Computed values

DFT (PBEsol) predicts that wurtzite GaN alloyed with Mg and Hf at 8.33% and 8.33% of the cation sites, respectively ((0001) film, +2% biaxial strain, Ga₄₀Mg₄Hf₄N₄₈ SQS cell, homogeneous polarization switching via the h-BN-like structure) (remark: the same calculation in r2SCAN+rVV10 missed its lab check; real films switch at far lower fields) has an intrinsic coercive field from the path's steepest slope (forward) of 26.8 MV/cm and an intrinsic coercive field from the path's steepest slope (backward) of 26.5 MV/cm. r2SCAN ΔSCF on r2SCAN+rVV10 geometries predicts that a C atom (in C6H19HfInN3O2; bonded to 3 H and N; 1.3 Å above the adsorbate-free surface's top heavy atom) of the adsorbed product of the step In-O-H* + Hf(NMe2)4 → In-O-Hf(NMe2)3* + HNMe2 (earlier: InMe3 binds at O-H and loses Me as CH4, then H2O replaces the grafted group's Me with OH, releasing CH4 (twice)) on (101) face of alpha-cristobalite SiO₂ carrying 4.9 hydroxyls per square nanometre as single silanols (0.61 nm⁻² coverage) (remark: not checked against measurements; the product may have lower forms) has a core-level C 1s binding-energy shift (relative to C bonded to 3 H and N in gaseous Hf(NMe2)4, a mean over 8 such atoms) of -0.02 eV, an initial-state part of the C 1s shift (relative to C bonded to 3 H and N in gaseous Hf(NMe2)4, a mean over 8 such atoms) of 0.66 eV and a final-state (screening) part of the C 1s shift (relative to C bonded to 3 H and N in gaseous Hf(NMe2)4, a mean over 8 such atoms) of -0.68 eV. ωB97M-V/SMD//B3LYP-D4 gives the aqueous oxidation of the Si-C bond of Si(OH)2F-CH2SiH3 (a cluster model of SiC or SiCO) by H2SO5 (3 further explicit waters, etchant at 1 mol/L, its parts already together, multistep oxidation) (remark: this method missed its lab check; probably too high, as this functional overestimates saddles with a long O-O bond) a Gibbs energy barrier at 25 °C (largest rise from the reactants or any minimum reached first) of 141.0 kJ/mol and a log10 of the Eyring rate per bond in s⁻¹ (25 °C, 1 mol/L of preassociated etchant) of -11.9. HISS gives a Li_Zn-Si_Ga pair in InGaZnO₄ in No. 10 (no cation disorder, net spin moment per supercell 1 μB in charge state +1 and 0 μB in charge state 0) (remark: such values missed their lab check) an effective phonon energy (charge +1, along the +1/0 configuration coordinate) of 27 meV, a relaxation energy (charge 0, from the geometry of charge +1) of 1.59 eV, a Huang Rhys factor (charge 0, from the geometry of charge +1) of 46, an effective phonon energy (charge 0, along the +1/0 configuration coordinate) of 31 meV and an emission width at 0 K (electron capture at charge +1) of 0.49 eV. r2SCAN on r2SCAN+rVV10 geometries predicts that a Zr atom (in C6H18N3Zr; bonded to 3 N, and to N of the surface) of the adsorbed product of the step Zr(NMe2)4 → Zr(NMe2)3* + NMe2* on bare, unpassivated (100) TiN (0.86 nm⁻² coverage) (remark: the program warned about the relaxation's electronic state; the product may have lower forms) has a Bader charge of Zr (ground state) of 2.08 e, a Bader charge of Zr (with the core hole, counting its charge) of 1.73 e and an adsorbate's gain of Bader electrons with the core hole (which overstates the charge transfer) of 1.19. r2SCAN+rVV10 gives the reaction GeH4(g) → GeH3* + H* (dissociative adsorption; GeH3 goes to the Ga atom and H to the As atom) at two bonded surface atoms (bare Ga and bare As) on clean GaAs(110) (1.35 nm² cell) a Ge-Ga distance at the transition state (a bond that the reaction forms) of 2.62 Å, a H-As distance at the transition state (a bond that the reaction forms) of 1.88 Å, a Ge-H distance at the transition state (a bond that the reaction breaks) of 1.96 Å and a lower bound on the transition state's imaginary frequency of 704 cm-1. ωB97M-V/SMD//B3LYP-D4 predicts that Si–H bond cleavage in SiH₂(OH)-H by F⁻ in aqueous solution (microsolvated by 3 extra waters, 1 mol/L etchant, associative route) (remark: this method missed its lab check) has a Gibbs energy of the reactant complex relative to the separated reactants (25 °C) of 19.3 kJ/mol, a Gibbs energy of the first transition state relative to the separated reactants (Si-F forms, 25 °C) of 40.9 kJ/mol, a Gibbs energy of the first intermediate relative to the separated reactants (adduct, 25 °C) of 30.7 kJ/mol, a Gibbs energy of the second intermediate relative to the separated reactants (with the bond broken and a new group on the center, 25 °C) of 79.3 kJ/mol, a Gibbs energy of the third transition state relative to the separated reactants (H transfer, 25 °C) of 85.5 kJ/mol and a Gibbs energy of the product complex relative to the separated reactants (25 °C) of -47.2 kJ/mol. rev-vdW-DF2 predicts that CCHCC* → CHC* + C2* on Ir(100) (remark: not checked against measurements) has a reaction energy (each species adsorbed separately) of 0.15 eV. r2SCAN+rVV10//rev-vdW-DF2 predicts that RhCl(CO)₂(a) → Rh(CO)₂(a) + Cl(a) on the Rh(211) surface with a preadsorbed chlorine density of 5.6 atoms/nm² (supercell area of 1.07 nm²) (remark: the same calculation in rev-vdW-DF2 missed its lab check on clean surfaces' barriers; the layer rearranges into a higher form than its reference, and a lower one may exist; no saddle, and the path may rise further; the slab's lower magnetic state isn't used) has an energy of the proposed path's top above the adsorbed reactant of 0.33 eV. r2SCAN+rVV10 predicts that a Si atom (in a molecule with no bond to the surface; bonded to N and 3 C) of intact adsorbed trimethyl(pyrrolidino)silane on hydroxylated α-Al₂O₃(0001) (15.3 bridging OH/nm²) (0.73 nm⁻² coverage) has a bond length Si-N of 1.75 Å, a shortest bond length Si-C of 1.86 Å, a longest bond length Si-C of 1.88 Å and a height above the adsorbate-free surface's top heavy atom of 3.7 Å. HSE06 ΔSCF on r2SCAN geometries gives an Ag_Zn-Mg_Zn pair in ZnO (charge -1, atom: Mg with 4 O at 1.91 to 1.96 Å, part of the defect) (remark: such values missed their lab check, which had only other elements; the frozen core may make Mg's shifts 10 to 20% too large) a core-level Mg 2p binding-energy shift (relative to Mg on Zn's site at charge 0) of -0.56 eV. r2SCAN+rVV10 gives bilayer MoSSe with the S–S interface (Se–Mo–S/S–Mo–Se) and AbA BcB stacking (at 4 GPa vertical pressure, sites listed from the bottom up, capitals for anions) (remark: not checked against measurements) an electron transfer from the lower layer to the upper of 4.41 ×10¹² cm⁻².